At the RPBE//rev-vdW-DF2 level, the surface reaction cyclo[C(CH2CH3)CH2CH2CH2CH](ads) → cyclo[C(CH2CH3)CH2CH2CHCH](ads) + H(ads) on CoAl(110) with mixed Al/Co termination (remark: the reactant is unbound in this method, so this means little) shows an activation barrier from the adsorbed reactant of 0.40 eV.

At the optB88-vdW//rev-vdW-DF2 level, dissociation of adsorbed cyclo[C(CHC)CHCHCHCH] into cyclo[C(CHC)CCHCHCH]* and H* on Ru(0001) (remark: the same calculation in rev-vdW-DF2 missed its lab check) shows an activation barrier from the adsorbed reactant of 1.31 eV.

At the rev-vdW-DF2 level, *CH2C → *CHC + *H on C54-TiSi2(111) (Si-terminated) (remark: this method missed its lab check) shows an activation barrier from the adsorbed reactant of 1.06 eV.

According to r2SCAN+rVV10//rev-vdW-DF2, the reaction MoH2(Cp)* → MoH2* + (Cp)* on Mo(111) (remark: the same calculation in rev-vdW-DF2 missed its lab check) has an activation barrier from the adsorbed reactant of 0.89 eV.

According to rev-vdW-DF2, the reaction Mo(NH2)Cp2* → MoCp2* + NH2* on Mo/N-terminated β-Mo2N(001) (remark: this method missed its lab check) has an activation barrier from the adsorbed reactant of 0.50 eV.

According to optB88-vdW//rev-vdW-DF2, the reaction HCl* → Cl* + H* on Ni/Si-terminated NiSi(111) precovered with 3.5 Cl per nm² (1.16 nm² cell) (remark: the same calculation in rev-vdW-DF2 missed its lab check on clean surfaces' barriers) has an activation barrier from the adsorbed reactant of 0.36 eV, an energy of the transition state relative to the gas-phase reactant of 0.04 eV and an energy of the transition state less that on the clean surface, both relative to the gas of 0.25 eV.

At the optB88-vdW//rev-vdW-DF2 level, the reaction NH2* → NH* + H* on Si-terminated NbSi2(10-12) (remark: the same calculation in rev-vdW-DF2 missed its lab check; the surface itself rearranges) shows an activation barrier from the adsorbed reactant of 1.28 eV.

According to rev-vdW-DF2, the reaction chd* → cyclo[CH2CHCHCHCHCH]* + H* on Rh(111) (chd: 1,3-cyclohexadiene) (remark: this method missed its lab check; the saddle is mainly another motion than the bond's breaking) has an activation barrier from the adsorbed reactant of 0.29 eV and an energy of the transition state relative to the gas-phase reactant of -2.11 eV.